[r²SCAN] wurtzite BeO (P63mc), Se on O's site (remark: may be far off, from a poor partition): net atomic charge of Se from Bader analysis, defect charge state +6 = 2.06 e, net atomic charge of Se from Bader analysis, defect charge state +4 = 0.76 e, net atomic charge of Se from Bader analysis, defect charge state +3 = 0.21 e, net atomic charge of Se from Bader analysis, defect charge state +2 = -0.38 e, net atomic charge of Se from Bader analysis, defect charge state +1 = -0.95 e, net atomic charge of Se from Bader analysis, defect charge state 0 = -1.59 e
[r²SCAN] zircon (ZrSiO4), substitutional selenium impurity at the oxygen site (remark: this charge state isn't settled): net atomic charge of Se from Bader analysis, defect charge state -2 = -0.99 e